[r2SCAN molecular dynamics] pristine molybdenum (110) surface, one impact of a neutral 15 eV Ar atom, incident along the normal, aimed at a point 0.1 Å from the middle of the widest gap between the top atoms, on a line that passes 1.56 Å from Mo at the top and 1.72 Å from Mo at the top, slab at 0 K (remark: not checked against measurements; one trajectory, not a mean): final count N_broken of broken slab bonds = 0.00
[PBEsol molecular dynamics] bare Si(100), with buckled dimers (p(2×2)), one impact of a neutral 25 eV H atom, incident along the normal, aimed at a point 0.1 Å from the highest Si atom, on a line that passes 0.10 Å from Si at the top and 1.82 Å from Si 1.4 Å below the top, slab at 0 K (remark: not checked against measurements; the pseudopotentials make the closest collision's repulsion too low; one trajectory, not a mean): number of the slab's bonds left broken (between the atoms that remain, after relaxing) = 0.00
[r2SCAN molecular dynamics] pristine platinum (111) surface, one impact of a neutral 6.8 eV Xe atom, impact at 30° to the surface normal on a slab at 0 K, incoming line at perpendicular distances of 0.97 and 1.60 Å from two uppermost Pt atoms (remark: not checked against measurements; one trajectory, not a mean): final count N_broken of broken slab bonds = 0.00
[r2SCAN molecular dynamics] pristine tungsten (110) surface, one impact of a neutral 5 eV H atom, θi = 0° from the normal, aim point 0.1 Å off the topmost W, impact parameter b = 0.10 Å (top W) and 1.48 Å (W, 2.1 Å deep), T_slab = 0 K (remark: not checked against measurements; one trajectory, not a mean; leaves out the loss to the electrons, which may be larger): final count N_broken of broken slab bonds = 0.00
[r2SCAN molecular dynamics] bare monoclinic HfO2(-111) slab, one impact of a neutral 75 eV Ar atom, incident along the normal, aimed at a point 0.1 Å from the highest Hf atom, on a line that passes 1.69 Å from O at the top and 0.10 Å from Hf 0.9 Å below the top, slab at 0 K (remark: not checked against measurements; the pseudopotentials make the closest collision's repulsion too high; one trajectory, not a mean): final count N_broken of broken slab bonds = 0.00
[PBEsol molecular dynamics] amorphous SiO2 with 1.4 free OH per nm², one impact of a neutral 15 eV Ar atom, incident along the normal, aimed at a point 0.1 Å from the middle of the widest gap between the top atoms, on a line that passes 0.78 Å from O 3.4 Å below the top and 1.48 Å from Si 3.7 Å below the top, slab at 0 K (remark: not checked against measurements; one trajectory, not a mean; a learned potential made the glass): number of the slab's bonds left broken (between the atoms that remain, after relaxing) = 0.00, number of new bonds in the slab (between the atoms that remain, after relaxing) = 1
[RPBE molecular dynamics] bare Cu(111), one impact of a neutral 15 eV Ar atom, incident along the normal, aimed at a point 0.1 Å from the highest Cu atom, on a line that passes 0.10 Å from Cu at the top and 1.36 Å from Cu 2.1 Å below the top, slab at 0 K (remark: not checked against measurements; one trajectory, not a mean): final count N_broken of broken slab bonds = 0.00
[PBEsol molecular dynamics] (0001) graphite surface, one impact of a neutral 5 eV Ar atom, impact at 60° to the surface normal on a slab at 0 K, incoming line at perpendicular distances of 1.79 and 1.37 Å from two uppermost C atoms (remark: not checked against measurements; one trajectory, not a mean): final count N_broken of broken slab bonds = 0.00